DFT results

compound & space group & theory & formation energy [eV per atom] \\
\hline
Sc2SrO4 & Cmcm & DFT (r2SCAN) & -3.6 \\